{"compound": "Zr2PdAl2 intermetallic", "space_group": "P4/mbm", "system": "(100) slab, film thickness 9.7 Å", "method": "PBEsol", "D(E) averaged from about 0.2 eV below to about 0.2 eV above EF [states/eV per atom]": 0.772}
{"compound": "scandium vanadium boride ScVB4", "space_group": "P6/mmm", "system": "(11-20) slab, film thickness 7.6 Å", "method": "HSE06", "workfunction [eV]": 4.53}
{"compound": "BaTiV2O8", "space_group": "P-3m1", "system": "Br substituting for O (1-fold site), 1 in 24", "method": "r²SCAN", "energy of substitution [eV]": 1.99}
{"compound": "MgHfNi2Bi2", "space_group": "I-42d", "system": "(110) surface, 8.7 Å film", "method": "PBEsol", "computed energy band gap [eV]": 0.00}
{"compound": "D024 TiPt3", "space_group": "P63/mmc", "system": "Sb substituting for Pt (site 1 of 2), 1 in 24", "method": "LDA", "remark": "doubtful: it includes the strain energy of another functional's geometry", "energy of substitution [eV]": 2.13}
{"compound": "Zn2In3", "system": "(100) film, about 11 Å thick, with Al for the outermost In", "method": "LDA", "remark": "doubtful", "D(E) averaged from about 0.2 eV below to about 0.2 eV above EF [states/eV per atom]": 0.487}
{"compound": "Mg6ZnAl intermetallic", "space_group": "C2/m", "system": "Ga replacing Zn (GaZn), 1/4 substitution", "method": "r²SCAN", "D(E) averaged from about 0.4 eV below to about 0.4 eV above EF [states/eV per atom]": 0.344}
{"compound": "yttrium oxide Y3O", "space_group": "P6_322", "system": "neutral N at an interstitial site (N_i), 24-atom supercell", "method": "r²SCAN", "maximum displacement of a host atom from its unrelaxed position [Å]": 0.084}
{"compound": "BaMgAg intermetallic", "system": "(001) film, approximately 9 Å thick, indexed in the ordered unit cell, with Ca on the outermost Ba sites", "method": "r²SCAN", "D(E) averaged from about 0.2 eV below to about 0.2 eV above EF [states/eV per atom]": 0.635}
{"compound": "AgNa3Ra2Si2S8", "space_group": "P2", "method": "HSE06", "optical reflectance for 589 nm light [%]": 14.71, "index of refraction n for 589 nm light": 2.244, "k at 589 nm": 0.000, "index of refraction n for 193 nm light": 2.666, "k at 193 nm": 1.541}
{"compound": "lanthanum bismuth telluride La4Bi3Te", "space_group": "I4/mmm", "system": "Pb replacing Bi (PbBi) (site 2 of 2), 6.67% Pb substitution", "method": "HSE06", "D(E) averaged from about 0.4 eV below to about 0.4 eV above EF [states/eV per atom]": 0.249}
{"compound": "Y3NiZn2Al3 intermetallic", "space_group": "P-62m", "system": "neutral Y-site vacancy (VY), 27-atom supercell", "method": "r2SCAN+rVV10", "D(E) averaged from about 0.4 eV below to about 0.4 eV above EF [states/eV per atom]": 0.626}